First-principles data

Crystal & Symmetry & Case & Theory & Remark & Result & lab value \\
\hline
Mg$_3$B$_{14}$C$_6$N$_8$ & P$\bar{3}$, #147 & - & HSE & - & calculated E$_{gap}$ 2.2 eV & - \\
CsSiF5 & C2 & (11-2) surface & r2SCAN+rVV10 & perhaps lowered by a distortion & surface energy 0.1 J/m2 & - \\
intermetallic BaLaNd$_3$Au$_4$ (001) & Pmmn, #59 & - & r²SCAN & - & E$_{vac}$ − E$_F$ 2.2 eV & - \\
TlF2 & P63mc & - & r²SCAN & - & volume per atom 17 Å³/atom & - \\
Er$_{10}$ZrCoNi$_7$Bi$_{11}$ & P1, #1 & - & r2SCAN+rVV10 & - & volume per atom 23 Å³/atom & - \\
Ti3Sn8TaO16 & C222 & (010) surface & r2SCAN+U & - & surface energy 0.3 J/m2 & - \\
Ca$_3$ScAlSiS$_8$ (010) & Pc, #7 & - & r²SCAN & - & surface energy 0.8 J/m2 & - \\
LiMgCuAl & Cm & (11-1) surface & r²SCAN & - & surface energy 1.0 J/m2 & - \\
Sc2Hf3CN4 & I4/mmm & - & r²SCAN & - & G 193 GPa; Young's modulus of elasticity 459 GPa & - \\
Bi$_3$SbTe$_6$ & R$\bar{3}$m, #166 & - & HSE & - & calculated E$_{gap}$ 0.7 eV & - \\
cesium scandium telluride CsScTe$_2$ & C2/c, #15 & - & r²SCAN & - & magnetic moment 0.0 μ_B/atom & - \\
gallium nitride GaN & Pm$\bar{3}$n, #223 & - & HSE & - & formation energy per atom -0.4 eV per atom & GaN (P63mc): formation enthalpy -160 kJ/mol \\